First-principles data

| crystal | case | theory | remark | result |
|---|---|---|---|---|
| Ge(100)-(2×1) slab with one OH at the same end of every dimer in a row and one H at the opposite end | Si atom (in C3H9Si; bonded to 3 C, and to O of the surface) of the adsorbed product of the step O-H* + SiMe3(NMe2) → O-SiMe3* + HNMe2, coverage 0.78 × 10¹⁴ cm⁻² | r2SCAN+rVV10 | the product may have lower forms | length of the Si–C bond 1.86 Å; r(Si_ads–O_surf) 1.66 Å; Δz above the uppermost heavy atom of the adsorbate-free surface 1.3 Å |
| pristine Ir(111) | Si atom (in C2H6ClSi; bonded to 2 C and Cl, and to Ir of the surface) of reacted SiMe2Cl2 (split into C2H6ClSi (on Ir) and Cl (on Ir)), coverage 0.98 × 10¹⁴ cm⁻² | r2SCAN+rVV10 | other products may be lower | length of the Si–C bond 1.87 Å; length of the Si–Cl bond 2.23 Å; r(Si_ads–Ir_surf) 2.32 Å; Δz above the uppermost heavy atom of the adsorbate-free surface 2.4 Å |